Calculated properties

Q: What does r2SCAN give for the (0001) Au$_{2}$C$_{2}$SbTi$_{3}$ surface [R3m, No. 160] (slab: large)?
A: The adsorption energy of F by r2SCAN is 0.72 eV.